DFT results

C54 TiSi2 in Fddd, Ga on Ti's site / DFT (PBEsol) (remark: not checked against measurements) / P$_{min}$, lowest principal value of the elastic dipole tensor P$_{ij}$ (P > 0 for expansion): -0.5 eV / intermediate principal elastic dipole component (sign convention: positive = expansive): 2.7 eV / highest principal component of the elastic dipole tensor, P$_{max}$ (positive for expansion of the host): 7.2 eV
adsorbate-free W(110), C atom (in C6H6N; bonded to H and 2 C, and to W of the surface; C-C 1.43 to 1.46 Å, C-surface W 2.49 Å) of the adsorbed product of the step aniline → NHPh* + H* (aniline dissociates at a bond to H), coverage 0.88 × 10¹⁴ cm⁻² / r2SCAN on r2SCAN+rVV10 geometries (remark: the product may have lower forms) / initial-state Bader charge of C (no core hole): -0.29 e / Bader charge of C with the core hole (hole charge included): -1.26 e / adsorbate's uptake of Bader electrons in response to core ionisation (overstates the charge transfer): 0.84
Si$_{4}$O$_{5}$N$_{2}$ glass, reaction Si-N + NH3 → Si-NH2 + H-N of one molecule with one Si-N bond, cleavage of one 1.81 Å bond selected for a low-lying TS, attacked Si coordinated to 2 O and 2 N, departing N to 3 Si at 86° and 150° relative to the cleaved bond / r2SCAN on r2SCAN+rVV10 geometries (remark: barely checked against measurements; a learned potential made the glass; probably about 0.2 eV too low, to judge by coupled cluster on molecules) / energy of the activated complex relative to the free gas and the bare glass: 0.38 eV
a-Al$_{2}$O$_{3}$ with an OH site density of 7.2 sites/nm², reaction [C4H10N]* + MoO2Cl2 → Cl* + [C4H10N]MoO2Cl* at a full inhibitor layer of butylamine (bound by BuNH2 + OH* → C4H10N* + H2O; 3.6 per nm²), less one molecule per cell,, surface cell area 1.11 nm² / ωB97M-V//r2SCAN+rVV10 (remark: not checked against measurements; one patch of a glass that a learned potential made; other bonds change too; the slab has a lower form) / energy of the adsorbed products relative to the separated reactants: -1.91 eV / reaction energy from the separated reactants to the separated products: 0.36 eV